Computed values

intermetallic SrCdPb [C2/m]; DFT-r2SCAN; density 7.30 g/cm³; energy above competing phases 51 meV/atom; cohesive energy 2.41 eV/atom; states at Fermi level 0.30 per eV per atom
thallium(I) orthovanadate (Tl3VO4) [I-42m]; r2SCAN+rVV10; density 7.39 g/cm³; energy above competing phases 103 meV/atom; cohesive energy 4.51 eV/atom